First-principles data

r2SCAN meta-GGA predicts that hexagonal Y-Os-Al compound Y$_{10}$OsAl$_3$ [P6$_3$/mmc] has a nearest-neighbour bond length d(Y–Os) of 2.78 Å and a nearest-neighbour bond length d(Y–Al) of 3.05 Å. r2SCAN meta-GGA predicts that In3Ga4Sn4 [Amm2] has a NN Ga–Ga separation of 2.72 Å, a nearest-neighbour bond length d(Ga–Sn) of 2.90 Å and a nearest-neighbour bond length d(In–Ga) of 3.03 Å.